{"formula": "orthorhombic GeV3", "sg": "Cmcm, #63", "xc": "PBEsol", "density of states within about 0.2 eV of the Fermi energy [states/eV per atom]": 0.745, "polycrystalline shear modulus in the Voigt-Reuss-Hill approximation [GPa]": 79.32, "Hill Young's modulus E_H [GPa]": 209.8, "Poisson's ratio from the Hill-averaged bulk and shear moduli": 0.323, "longitudinal wave speed c_L in a polycrystal [km s⁻¹]": 6.506, "isotropic aggregate V_S [km s⁻¹]": 3.330}